Calculated properties

r²SCAN run on HfMoRu (Cmcm) finished: volume per atom = 17.0 Å^3/atom